{"formula": "molecular N₂ interstitial defect in amorphous InGaO (In/Ga = 1/2)", "xc": "r²SCAN", "remark": "a learned potential made the glass; not checked against measurements; a lower hop is often missed; one hop doesn't show how mobile it is", "standard deviation over sites beside voids of the lowest single-hop barrier (charge 0, N2 moves to another place) [eV]": 0.70}